First-principles data

MnCo<sub>2</sub> [I4/mmm, tetragonal] was studied in r²SCAN, where its magnetization M equals 2.37 μ_B/atom. Within r²SCAN, KSr<sub>7</sub>V<sub>4</sub>O<sub>16</sub>TeBr [P1, triclinic] is found to have a K<sub>0</sub> of 38 GPa. PbMg<sub>31</sub>Zn<sub>8</sub>O<sub>40</sub> [I4/m, tetragonal] was studied in r²SCAN, where its atomic volume equals 9.6 Å³ per atom. Within r²SCAN, the (11-22) surface of ScNi3Cu2 [P63mc] (no spin) is found to have a surface formation energy of 1.99 J/m2. Within HSE, Gd7Cu16ZnO32 [P1] (remark: the magnetic order is undecided) is found to have a maximum local magnetic moment of 6.91 μ_B, a magnetic polarization J of 1.06 T and an energy change from FM to the most stable non-FM ordering of 0.0 meV per magnetic atom. PdSbAs [P2<sub>1</sub>3, cubic] was studied in r²SCAN, where its ρ equals 8.13 g/cm³, its ΔE vs. competing phases equals 11 meV/atom, its cohesive energy per atom equals 3.51 eV/atom and its electronic DOS g(E<sub>F</sub>) equals 0.25 per eV per atom. Within r²SCAN, MnNi<sub>12</sub>Ga<sub>2</sub>Sb [I4/mmm, tetragonal] is found to have a magnetization M of 0.50 μ_B/atom. CaSm<sub>2</sub>Gd<sub>5</sub>N<sub>8</sub> [I4/mmm, tetragonal] was studied in r²SCAN, where its ρ equals 8.28 g/cm³, its ΔE vs. competing phases equals 27 meV/atom and its electronic DOS g(E<sub>F</sub>) equals 0.26 per eV per atom.